Simulation summary

1. 2×1-reconstructed Si(001), otherwise H-terminated, reaction GeH4(g) → GeH3* + H* (dissociative adsorption) at the two atoms of one dimer (bare Si and bare Si), periodic surface cell, 2.36 nm²: transition-state theory on r2SCAN+rVV10 (remark: this method missed its lab check on barriers) log10 of the rate in s⁻¹ per unoccupied site for gas-phase reactant at 1 Torr crossing the barrier at 400 °C 2.5, log10 of the rate in s⁻¹ per unoccupied site for gas-phase reactant at 1 Torr crossing the barrier at 600 °C 2.7, log10 of the rate in s⁻¹ per unoccupied site for gas-phase reactant at 1 Torr crossing the barrier at 800 °C 2.8, log10 of the rate in s⁻¹ per unoccupied site for gas-phase reactant at 1 Torr crossing the barrier at 1000 °C 2.9, common logarithm of the rate constant in s⁻¹ for the adsorbed reactant to cross the barrier at 400 °C 9.9, common logarithm of the rate constant in s⁻¹ for the adsorbed reactant to cross the barrier at 600 °C 10.4
2. hydrogen-covered silicon (001) 2×1 surface, reaction PH3(g) + H* → PH2* + H2(g) (exchange with a surface group; the two bonds swap partners) at a surface Ge atom next to Ge, periodic surface cell, 2.36 nm²: transition-state theory on HSE06-D3(BJ)//r2SCAN+rVV10 (remark: not checked against measurements) log10 of the rate in s⁻¹ per unoccupied site for gas-phase reactant at 1 Torr crossing the barrier at 400 °C -11.0, log10 of the rate in s⁻¹ per unoccupied site for gas-phase reactant at 1 Torr crossing the barrier at 600 °C -7.7, log10 of the rate in s⁻¹ per unoccupied site for gas-phase reactant at 1 Torr crossing the barrier at 800 °C -5.6, log10 of the rate in s⁻¹ per unoccupied site for gas-phase reactant at 1 Torr crossing the barrier at 1000 °C -4.1, common logarithm of the rate constant in s⁻¹ for the adsorbed reactant to cross the barrier at 400 °C -3.7, common logarithm of the rate constant in s⁻¹ for the adsorbed reactant to cross the barrier at 600 °C -0.1
3. alpha-cristobalite SiO2 (101) surface, single silanol coverage 4.9 /nm², reaction Hf-O-H* + SiCl4 → Hf-O-SiCl3* + HCl (next cycle's ligand exchange; following O-H* + HfCl4 → O-HfCl3* + HCl and then O-HfCl3* + H2O → O-HfCl2(OH)* + HCl and then O-HfCl2(OH)* + H2O → O-HfCl(OH)2* + HCl and then O-HfCl(OH)2* + H2O → O-Hf(OH)3* + HCl; the grafted Hf is bonded to one O and one OH of the surface), periodic surface cell, 1.63 nm²: transition-state theory on HSE06-D3(BJ)//r2SCAN+rVV10 (remark: r2SCAN+rVV10 missed its lab check on barriers) log10 of the rate in s⁻¹ per unoccupied site for gas-phase reactant at 1 Torr crossing the barrier at 100 °C 2.3, log10 of the rate in s⁻¹ per unoccupied site for gas-phase reactant at 1 Torr crossing the barrier at 200 °C 2.0, log10 of the rate in s⁻¹ per unoccupied site for gas-phase reactant at 1 Torr crossing the barrier at 300 °C 1.8, log10 of the rate in s⁻¹ per unoccupied site for gas-phase reactant at 1 Torr crossing the barrier at 400 °C 1.7, base-10 logarithm of the rate constant (s⁻¹) at 100 °C, with an intermediate as the initial state 0.1, base-10 logarithm of the rate constant (s⁻¹) at 200 °C, with an intermediate as the initial state 2.7
4. hydroxylated alpha-Al2O3 (0001) surface with 15.3 bridging OH groups per square nanometre, reaction O-H* + MoOCl4 → O-MoOCl3* + HCl (first ligand exchange), periodic surface cell, 1.37 nm²: transition-state theory on RPBE//r2SCAN+rVV10 (remark: r2SCAN+rVV10 missed its lab check on barriers; a lower path may exist; the products lie above the transition state) log10 of the rate in s⁻¹ per unoccupied site for gas-phase reactant at 1 Torr crossing the barrier at 300 °C -7.8, log10 of the rate in s⁻¹ per unoccupied site for gas-phase reactant at 1 Torr crossing the barrier at 400 °C -6.5
5. Ge(110):Cl, reaction GeH4(g) + Cl* → GeH3* + HCl(g) (exchange with a surface group; the two bonds swap partners) at a surface Ge atom, periodic surface cell, 1.36 nm²: transition-state theory on HSE06-D3(BJ)//r2SCAN+rVV10 (remark: not checked against measurements; includes the strain of a crowded layer) log10 of the rate in s⁻¹ per unoccupied site for gas-phase reactant at 1 Torr crossing the barrier at 300 °C -17.5, log10 of the rate in s⁻¹ per unoccupied site for gas-phase reactant at 1 Torr crossing the barrier at 400 °C -14.5, log10 of the rate in s⁻¹ per unoccupied site for gas-phase reactant at 1 Torr crossing the barrier at 500 °C -12.2, common logarithm of the rate constant in s⁻¹ for the adsorbed reactant to cross the barrier at 300 °C -10.4
6. β-Si3N4(0001) with 6.0 NH2 and 6.0 NH per nm², reaction N-AlMeCl* + NH3 → N-AlCl(NH2)* + CH4 (co-reactant's ligand exchange; following N-H* + AlMe2Cl → N-AlMeCl* + CH4; the grafted Al is bonded to one N and two NH2 of the surface), 1.50 nm² cell: transition-state theory on ωB97M-V//r2SCAN+rVV10 (remark: r2SCAN+rVV10 missed its lab check on barriers) log10 of the rate in s⁻¹ per unoccupied site for gas-phase reactant at 1 Torr crossing the barrier at 100 °C -12.6, log10 of the rate in s⁻¹ per unoccupied site for gas-phase reactant at 1 Torr crossing the barrier at 200 °C -9.2, log10 of the rate in s⁻¹ per unoccupied site for gas-phase reactant at 1 Torr crossing the barrier at 300 °C -6.9, log10 of the rate in s⁻¹ per unoccupied site for gas-phase reactant at 1 Torr crossing the barrier at 400 °C -5.3, common logarithm of the rate constant in s⁻¹ for the adsorbed reactant to cross the barrier at 100 °C -7.6, common logarithm of the rate constant in s⁻¹ for the adsorbed reactant to cross the barrier at 200 °C -3.3
7. H-terminated 4H-SiC(0001) (one H per surface Si atom), etch step (*C)3SiH + CH3(g) → (*C)3Si• + CH4(g) (CH3• taking H), supercell cross-section 0.98 nm²: transition-state theory on rev-vdW-DF2//r2SCAN+rVV10 (remark: r2SCAN+rVV10 missed its lab check on barriers; on the hexagonally stacked one of this polytype's two terraces; semilocal DFT tends to lower or remove radicals' barriers) log10 of the forward rate per vacant site (s⁻¹) from the gas at a reactant partial pressure of 1 Torr and 250 °C 4.9, log10 of the forward rate per vacant site (s⁻¹) from the gas at a reactant partial pressure of 1 Torr and 600 °C 4.9
8. H-capped GaP(001)-2×2, reaction Zn(CH3)2(g) + H* → ZnCH3* + CH4(g) (exchange with a surface group; the molecule's C atom bonds to the surface group's H atom, and the rest of the molecule stays on the surface) at a surface P atom, one H adsorbed on each dimer, 1.18 nm² slab cell: transition-state theory on r2SCAN+rVV10 (remark: not checked against measurements) log10 of the rate in s⁻¹ per unoccupied site for gas-phase reactant at 1 Torr crossing the barrier at 400 °C -1.4, log10 of the rate in s⁻¹ per unoccupied site for gas-phase reactant at 1 Torr crossing the barrier at 550 °C -0.8, log10 of the rate in s⁻¹ per unoccupied site for gas-phase reactant at 1 Torr crossing the barrier at 700 °C -0.3, common logarithm of the rate constant in s⁻¹ for the adsorbed reactant to cross the barrier at 400 °C 5.9, common logarithm of the rate constant in s⁻¹ for the adsorbed reactant to cross the barrier at 550 °C 7.1, common logarithm of the rate constant in s⁻¹ for the adsorbed reactant to cross the barrier at 700 °C 7.9